Calculated properties

Mo(110), with half a layer of O in threefold hollows (2×1), surface Mo atom (bonded to 2 O and 10 Mo, and to Cl of the adsorbate; 1.1 Å below the adsorbate-free surface's top heavy atom; one of 2 alike) beside reacted Si2Cl6 (split into Cl4Si2 (on O) and 2 × Cl (on Mo)), coverage 0.89 per nm²
functional: r2SCAN on r2SCAN+rVV10 geometries
remark: other products may be lower
Bader charge on Mo in the ground state: 0.74 e
q_Bader(Mo) with the core hole (hole charge included): 0.27 e

one Mo atom on free-standing monolayer 1H-MoS2 with O in place of one S of the upper face, where it lands from above
functional: r2SCAN+rVV10
Bader charge on the Mo atom: 1.04 e
Hirshfeld spin moment of Mo: 2.74 Bohr magnetons
total spin magnetic moment: 4 Bohr magnetons
minimum Mo–O separation: 2.10 Å
minimum Mo–S separation: 2.25 Å
nearest-neighbor Mo-Mo distance: 2.65 Å